compound & case & functional & remark & net s spin on the atom (in its PAW sphere) [electrons] & net p spin on the atom (in its PAW sphere) [electrons] \\
\hline
low-density a-InGaZnO4 model with ρ = 4.75 g·cm⁻³ & O atom (neighbours Ga at 1.96 Å (which has 5 O), In at 2.07 Å (5 O), In at 2.12 Å (4 O); H at 2.26 Å; 2.26 Å from the defect) at interstitial H (charge 0; as H on metal; nearest metals Zn at 1.8 Å, Zn at 1.8 Å, In at 2.7 Å, Ga at 2.9 Å and In at 3.1 Å) & r2SCAN & a learned potential made the glass; the structure isn't a minimum in HSE06; this form is never the stable one in HSE06 & 0.004 & 0.103 \\